Zr$_{2}$GaC (R-3m), Cd substitutional on Ga, x_Cd = 25%; LAK; average DOS within approximately ±0.4 eV of the Fermi level 0.372 states/eV per atom
Ba$_{2}$SrReO$_{6}$ (C2/m), neutral O self-interstitial, cell size N$_{atoms}$ = 30; r2SCAN+rVV10; average DOS within approximately ±0.4 eV of the Fermi level 0.314 states/eV per atom
Ba$_{2}$LaTi$_{2}$O$_{7}$ (I4/mmm); LDA; average DOS within approximately ±0.4 eV of the Fermi level 0.299 states/eV per atom
Ba$_{2}$UCoO$_{6}$ (Fm-3m); LDA+U (remark: doubtful); average DOS within approximately ±0.4 eV of the Fermi level 0.439 states/eV per atom; spin polarization ratio near the Fermi energy -68.39 %
ScZr3Zn8 (P3m1); HSE06; average DOS within approximately ±0.4 eV of the Fermi level 0.705 states/eV per atom
Sc$_{3}$CoAl$_{5}$ (Amm2), Ni substitutional on Co, 1 of 4 replaced; HSEsol; average DOS within approximately ±0.4 eV of the Fermi level 0.330 states/eV per atom
La$_{3}$AgAl$_{3}$Ge$_{2}$ (P31m), neutral Ge-on-Al antisite, cell size N$_{atoms}$ = 27; r2SCAN; average DOS within approximately ±0.4 eV of the Fermi level 0.401 states/eV per atom
Mg$_{3}$Y$_{2}$Co$_{2}$ (Cmmm), neutral Y-on-Co antisite, cell size N$_{atoms}$ = 35; r2SCAN; average DOS within approximately ±0.4 eV of the Fermi level 0.637 states/eV per atom; spin polarization ratio near the Fermi energy -8.58 %; net magnetic moment of the simulation cell (spin only) 6.904 Bohr magnetons; maximum local spin moment 1.501 Bohr magnetons
ScTi$_{2}$Al$_{4}$ (I4/mmm), neutral Al-on-Ti antisite, cell size N$_{atoms}$ = 28; LDA; average DOS within approximately ±0.4 eV of the Fermi level 0.832 states/eV per atom
Zr$_{2}$Ti$_{3}$C$_{5}$ (Immm); HSE06; average DOS within approximately ±0.4 eV of the Fermi level 0.107 states/eV per atom
PtNiSi (P4/nmm), In substitutional on Si, 1 of 8 replaced; HSE03; average DOS within approximately ±0.4 eV of the Fermi level 0.118 states/eV per atom
Ba2Sr2Pd (P4/mmm); r2SCAN+SOC; average DOS within approximately ±0.4 eV of the Fermi level 0.781 states/eV per atom
Mg$_{3}$Y$_{3}$IrPt$_{2}$ (P31m); PBEsol; average DOS within approximately ±0.4 eV of the Fermi level 0.664 states/eV per atom
La$_{10}$Ge$_{3}$As$_{3}$ (P-62m), Ga substitutional on Ge, 1 of 6 replaced; HSE06; average DOS within approximately ±0.4 eV of the Fermi level 0.727 states/eV per atom
MgAuSe2O6 (P-1), neutral O vacancy (2-fold site), 30-atom cell; PBEsol (remark: doubtful: it relaxed to a cell whose proportions differ from the given one's by over 8%); average DOS within approximately ±0.4 eV of the Fermi level 0.174 states/eV per atom
Sc8As3Se4 (C2/m); HSE06; average DOS within approximately ±0.4 eV of the Fermi level 0.361 states/eV per atom